| Compound | Space group | System | Functional | Remark | Formation enthalpy [eV] |
|---|---|---|---|---|---|
| monoclinic Zr5N5O2 | C2/m | neutral vacancy on the Zr sublattice (next to 4 N and 2 O), 36 atoms per supercell, pure elements as reference | r²SCAN | - | 7.1 |
| tetragonal CdZn2SSe2 | I-4m2 | neutral H interstitial, 30 atoms per supercell, pure elements as reference | r²SCAN+D3(BJ) | doubtful: it includes the strain energy of another functional's geometry | 2.1 |